| compound | symmetry | case | theory | remark | result | experiment |
|---|---|---|---|---|---|---|
| Hf₂BTe MAX phase | - | - | r2SCAN+rVV10 | - | shear modulus 96 GPa; Young's modulus 232 GPa | - |
| BaPtSi₃ | I4mm | - | r2SCAN | - | bulk modulus 96 GPa | - |
| CdPb | I4₁md | - | r2SCAN, from the optical spectrum | - | plasma energy of the free electrons 6.66 eV | - |
| rock-salt GaAs | Fm-3m | - | r2SCAN | - | net moment 0.00 μB/atom | - |
| Heusler Co₂TiSn | - | double counting: fixed, bands: pbesol, kelvin: 600 | PBEsol+DMFT at 600 K with a fixed double counting | - | resistivity's change with a tenth of the assumed scattering rate 27 %; paramagnet's power factor at 600 K by DMFT 7.0 μW/(cm K²); paramagnet's electronic thermal conductivity at 600 K by DMFT 7.1 W/(m K) | - |
| WMoS4 | P-6m2 | temperature: 300 | r2SCAN+rVV10 | - | lattice thermal conductivity in its best direction at 300 K by the Boltzmann equation in r2SCAN 144.68 W/(m K); mean lattice thermal conductivity with one isotope of each element at 300 K by the Boltzmann equation in r2SCAN 123.93 W/(m K); share of the heat-carrying phonons' scattering that is by four-phonon collisions at 300 K by the Boltzmann equation in r2SCAN 3.1 %; free path beyond which half of the heat is carried at 300 K by the Boltzmann equation in r2SCAN 275.7 nm; lattice thermal conductivity along a at 300 K by the Boltzmann equation in r2SCAN 144.68 W/(m K); lattice thermal conductivity along b at 300 K by the Boltzmann equation in r2SCAN 144.68 W/(m K) | - |
| hexagonal close-packed Zr(21-30) surface | - | - | r2SCAN+D4 | - | surface energy 1.88 J/m2 | Zr (α (hcp), P63/mmc): mean surface energy 1.9 J/m² |
| AgPa3O2N4 | R-3m | - | r2SCAN | - | shear modulus 49 GPa; Young's modulus 135 GPa | - |
| Rb3Ba4AgHf2Zr2Nb4O24 | Cmm2 | - | r2SCAN | - | lattice thermal conductivity in its best direction at 300 K by the Boltzmann equation in r2SCAN 3.01 W/(m K) | - |
| Mo2CF2 | P-3m1 | (0001) surface | r2SCAN+D4 | - | ionization energy 5.17 eV | - |
| LiSnMoF₆ | P-31c | - | r2SCAN+U | the magnetic order is undecided | net moment 0.33 μB/atom | - |
| Li₂Ba₃Zr(PO₄)₄ | P3 | - | r2SCAN | - | theoretical band gap 4.11 eV | - |